Simulation summary

According to RPBE, O_i at the 52.2° Σ75 (3 -4 0)/(2 -11 10) asymmetric GB in NiAl (CsCl type) (MLFF-screened site, rank 128 out of 141 counting from the most stable, areal solute concentration 0.81 atoms/nm²) (remark: not checked against measurements; may depend on the cell's size) has an impurity segregation energy measured from its most stable position in bulk NiAl (negative if trapped) of -0.12 eV.